Computed values

## Au3Ga3S3Te2Se [P31m]
r2SCAN+D3(BJ) results
D_calc: 7.084 g/cm^3
mean NN distance: 2.444 Å
lattice constant a: 6.468 Å
c-axis length: 7.960 Å
avg. NN distance at the Au site (4 neighbors): 2.594 Å

## Ti2Hf3WC3 [P3m1, No. 156]
rev-vdW-DF2 results
cell volume per atom: 15 A^3/atom

## ScHfZnIn [P4mm, No. 99]
r2SCAN meta-GGA results
formation enthalpy: -0.3 eV per atom

## TaNb5N6 [R32]
SevenNet-l3i5 (machine-learned potential) results
compression modulus: 338 GPa